Simulation summary

Q: What does HSE06 give for Y6Zn3AlGa2 [Immm]?
A: The calculated energy band gap is 0.0 eV.

Task: estimate the HISS+SOC result for 2H-Au (relaxed from hcp).
Answer: calculated energy band gap 0.0 eV
Experimentally, Au (phase not stated) has a band gap of 0 eV (a metal, no gap).